DFT results

Task: estimate the r2SCAN result for a Pd₄Cu₃Ge(100) slab [I4/mmm].
Answer: adsorption energy of intact CO₂ (r²SCAN) -0.13 eV

Task: estimate the r2SCAN result for the (10-11) surface of ScNi6Ge4 [R-3m].
Answer: adsorption energy of intact CO₂ (r²SCAN) -1.37 eV

Q: What does r2SCAN give for a HfTiN(100) slab [Cmmm]?
A: The adsorption energy of intact CO₂ (r²SCAN) is -3.15 eV.

Task: estimate the r2SCAN result for the (010) surface of Sn3Se [Pmm2].
Answer: adsorption energy of intact CO₂ (r²SCAN) -0.07 eV

Task: estimate the r2SCAN result for the (0001) surface plane of Sn₂Se₃ (tin sesquiselenide) [P-3m1].
Answer: adsorption energy of intact CO₂ (r²SCAN) -0.07 eV

Task: estimate the r2SCAN result for the (111) surface of Mg4Rh7As6 [Im-3m].
Answer: adsorption energy of intact CO₂ (r²SCAN) -0.87 eV

Task: estimate the r2SCAN result for a SrHfAs₂(10-14) slab [R-3m].
Answer: adsorption energy of intact CO₂ (r²SCAN) -0.80 eV

Q: What does r2SCAN give for a Sn₅Se₇(001) slab [C2/m]?
A: The adsorption energy of intact CO₂ (r²SCAN) is -0.14 eV.

Q: What does r2SCAN give for the (001) surface of Cu6PbSn [Pmm2]?
A: The adsorption energy of intact CO₂ (r²SCAN) is -0.11 eV.

Task: estimate the r2SCAN result for a Fe₃NiAs₄(10-1) slab [Pm].
Answer: adsorption energy of intact CO₂ (r²SCAN) -0.18 eV

Q: What does r2SCAN give for a MnCo₇(0001) slab [P-6m2]?
A: The adsorption energy of intact CO₂ (r²SCAN) is -0.70 eV.

Task: estimate the r2SCAN result for a L10 FeNi(101) slab.
Answer: adsorption energy of intact CO₂ (r²SCAN) -0.31 eV

Q: What does r2SCAN give for a Heusler LiAg₂Sn(110) slab [Fm-3m]?
A: The adsorption energy of intact CO₂ (r²SCAN) is -0.26 eV.

Task: estimate the r2SCAN result for a PbCu₂TeSe₂(101) slab [Imm2].
Answer: adsorption energy of intact CO₂ (r²SCAN) -0.14 eV

Q: What does r2SCAN give for the (0001) surface of ScFe6Sn6 [P6/mmm]?
A: The adsorption energy of intact CO₂ (r²SCAN) is -0.08 eV.

Q: What does r2SCAN give for a Sc₄Sb₃Te(010) slab [Cmmm]?
A: The adsorption energy of intact CO₂ (r²SCAN) is -0.90 eV.

Q: What does r2SCAN give for a SmGaSb₂(131) slab [C222₁]?
A: The adsorption energy of intact CO₂ (r²SCAN) is -0.93 eV.

Q: What does r2SCAN give for the (0001) surface of ZnAl2 [P-3m1]?
A: The adsorption energy of intact CO₂ (r²SCAN) is -0.19 eV.

Task: estimate the r2SCAN result for a hexagonal nickel(II) telluride(11-20) slab.
Answer: adsorption energy of intact CO₂ (r²SCAN) -0.08 eV

Task: estimate the r2SCAN result for a CuSn₂As₃(010) slab [Cc].
Answer: adsorption energy of intact CO₂ (r²SCAN) -0.16 eV